Calculated properties

crystal, symmetry, method, mean atomic volume [A^3/atom]
GdIr4B, "Cmmm, #65", DFT (r2SCAN), 15.3
RhAs2 (rhodium diarsenide), "P2_1/c, #14", DFT (r2SCAN), 17.5